Calculated properties

Q: What does GGA-PBEsol give for WAl₂ (Cmcm, No. 63) (at 6 GPa)?
A: The cell volume per atom is 14.4 Å3/atom.

Q: What does OFR2 give for La₂AuAg₃ (Pmm2, No. 25) (at 2 GPa)?
A: The cell volume per atom is 22.9 Å3/atom.